Simulation summary

We ran SevenNet-l3i5 (machine-learned potential) on the (110) surface of ZnAl (space group P4/mmm) (6.0 Å film) and found that its surface energy is 0.8 J/m^2. We ran LDA on the (100) surface of Ti4CO5 (space group C2/m) (6.1 Å film) and found that its surface energy is 1.0 J/m^2. When the (010) facet of Al₃HfNiRh₂Zr₂ (space group Amm2) (12.1 Å thick) is calculated with WC (remark: doubtful: it includes the strain energy of another functional's geometry), the surface energy is 2.3 J/m^2. When the (001) facet of Ag₂GeK₂S₄ (space group Fddd) (15.5 Å thick) is calculated with LDA (remark: doubtful: it includes the strain energy of another functional's geometry), the surface energy is 0.3 J/m^2. We ran HSE06 on the (010) surface of In3Ga2P3Sb2 (space group Cm) (4.2 Å film) and found that its surface energy is 0.4 J/m^2. We ran HSE06 on the (010) facet of PdPtSe₃Te (space group Pc) (12.0 Å thick) (remark: doubtful: it includes the strain energy of another functional's geometry) and found that its surface energy is 0.7 J/m^2. When the (100) facet of Li₂S₄SiZn (space group I4̄) (11.1 Å thick) is calculated with PET-OMat-S (machine-learned potential), the surface energy is 0.5 J/m^2. We ran HSE06 on the (100) facet of MgSnZr₂ (space group I4/mmm) (4.3 Å thick) (remark: doubtful: it includes the strain energy of another functional's geometry) and found that its surface energy is 1.4 J/m^2. When the (001) surface of CaCo4In6 (space group I-42m) (4.8 Å film) is calculated with SevenNet-0 (machine-learned potential), the surface energy is 0.9 J/m^2. When the (112̄0) facet of ordered Mg₀.₂₅Cd₀.₂₅Zn₀.₅Te (space group R3m) (11.0 Å thick) is calculated with r²SCAN+D3(BJ)-ATM (remark: doubtful: it includes the strain energy of another functional's geometry), the surface energy is 0.4 J/m^2. We ran PBEsol on the (101) facet of AgAl₈ (space group I4/mmm) (10.9 Å thick) and found that its surface energy is 1.1 J/m^2. When the (11-20) surface of IrCo2Ag (space group R-3m) (4.0 Å film) is calculated with r²SCAN, the surface energy is 2.0 J/m^2. We ran HSE06 on the (010) facet of ordered In₀.₂Al₀.₈P₀.₄As₀.₆ (space group Cm) (4.0 Å thick) and found that its surface energy is 0.6 J/m^2. When the (112̄0) facet of AsIn₄N₃ (space group P3m1) (5.5 Å thick) is calculated with N12 (remark: doubtful: it includes the strain energy of another functional's geometry), the surface energy is 0.7 J/m^2. When the (110) facet of Al₂Fe₃Ti (space group P4/mmm) (12.2 Å thick) is calculated with EAM (force field), the surface energy is 1.4 J/m^2. When the (110) facet of Ga₂SnTe (space group I4̄2d) (10.9 Å thick) is calculated with PBEsol, the surface energy is 0.5 J/m^2.